First-principles data

a free-standing (101) film of 8 cation layers cut from polar orthorhombic (Pca21) ZrO2, polar axis c, in-plane lattice relaxed, with areas as cut, with 1 × (OH⁻ added on the positive face and H⁺ added on the negative face) per 37 Å² cell / r²SCAN+rVV10 (remark: not checked against measurements) / average bond length in cation layer 1 from the positive polar surface: 2.077 Å / average bond length in cation layer 2 from the positive polar surface: 2.172 Å / average bond length in cation layer 3 from the positive polar surface: 2.156 Å / average bond length in cation layer 4 from the positive polar surface: 2.144 Å / average bond length in cation layer 5 from the positive polar surface: 2.143 Å / average bond length in cation layer 6 from the positive polar surface: 2.141 Å
polar o-phase (Pca21) HfO2 (111) film with 5 layers of metal ions and vacuum on both sides, polar axis c, at -1.5% biaxial strain, bare / r²SCAN+rVV10 (remark: not checked against measurements) / average bond length in cation layer 1 from the positive polar surface: 2.103 Å / average bond length in cation layer 2 from the positive polar surface: 2.112 Å / average bond length in cation layer 3 from the positive polar surface: 2.112 Å / average bond length in cation layer 4 from the positive polar surface: 2.113 Å / average bond length in cation layer 5 from the positive polar surface: 2.095 Å
unsupported w-AlN(0001) film (P6_3mc, 4 cation layers), bare, faces named by its polarization as cut / r²SCAN+rVV10 (remark: not checked against measurements; the film left that phase as it relaxed, and what it became depends on the search) / average bond length in cation layer 1 from the positive polar surface: 1.811 Å / average bond length in cation layer 2 from the positive polar surface: 1.815 Å / average bond length in cation layer 3 from the positive polar surface: 1.815 Å / average bond length in cation layer 4 from the positive polar surface: 1.811 Å
unsupported w-ZnO(11-20) film (P6_3mc, 10 cation layers), at -2% biaxial strain, bare / r²SCAN+rVV10 (remark: not checked against measurements) / average bond length d_avg in cation layer 1 from the surface (mean of both sides of the slab): 1.890 Å / average bond length d_avg in cation layer 2 from the surface (mean of both sides of the slab): 1.960 Å / average bond length d_avg in cation layer 3 from the surface (mean of both sides of the slab): 1.964 Å / average bond length d_avg in cation layer 4 from the surface (mean of both sides of the slab): 1.962 Å / average bond length d_avg in cation layer 5 from the surface (mean of both sides of the slab): 1.961 Å
freestanding Hf0.5Zr0.5O2 membrane with (-111) faces and 5 cation layers, derived from the monoclinic P21/c polymorph, Hf and Zr in alternate planes, in-plane lattice relaxed, with areas as cut, bare / r²SCAN+rVV10 (remark: not checked against measurements) / average bond length d_avg in cation layer 1 from the surface (mean of both sides of the slab): 2.108 Å / average bond length d_avg in cation layer 2 from the surface (mean of both sides of the slab): 2.128 Å / average bond length d_avg in cation layer 3 from the surface (mean of both sides of the slab): 2.128 Å
6-cation-layer free-standing (001) slab of C2/m θ-Al2O3, indexed on a 11.8 × 2.9 × 5.6 Å cell, 2×1 cell, with 2 HF taken up on each face per 34 Å² cell / r²SCAN+rVV10 (remark: not checked against measurements) / average bond length d_avg in cation layer 1 from the surface (mean of both sides of the slab): 1.831 Å / average bond length d_avg in cation layer 2 from the surface (mean of both sides of the slab): 1.851 Å / average bond length d_avg in cation layer 3 from the surface (mean of both sides of the slab): 1.850 Å
a free-standing (101) film of 6 cation layers cut from rutile (P42/mnm) GeO2, at +2% biaxial strain, bare / r²SCAN+rVV10 (remark: not checked against measurements) / average bond length d_avg in cation layer 1 from the surface (mean of both sides of the slab): 1.833 Å / average bond length d_avg in cation layer 2 from the surface (mean of both sides of the slab): 1.903 Å / average bond length d_avg in cation layer 3 from the surface (mean of both sides of the slab): 1.901 Å
a free-standing (100) film of 6 cation layers cut from β (C2/m) Ga2O3, indexed on a 12.2 × 3.0 × 5.8 Å cell, 2×1 cell, with 2 HF taken up on each face per 35 Å² cell / r²SCAN+rVV10 (remark: not checked against measurements) / average bond length d_avg in cation layer 1 from the surface (mean of both sides of the slab): 1.901 Å / average bond length d_avg in cation layer 2 from the surface (mean of both sides of the slab): 1.931 Å / average bond length d_avg in cation layer 3 from the surface (mean of both sides of the slab): 1.929 Å
a free-standing (0001) film of 4 cation layers cut from hexagonal (P-3m1) La2O3, indexed on a 3.9 × 3.9 × 6.1 Å cell, in-plane lattice relaxed, with areas as cut, bare / r²SCAN+rVV10 (remark: not checked against measurements) / average bond length d_avg in cation layer 1 from the surface (mean of both sides of the slab): 2.407 Å / average bond length d_avg in cation layer 2 from the surface (mean of both sides of the slab): 2.430 Å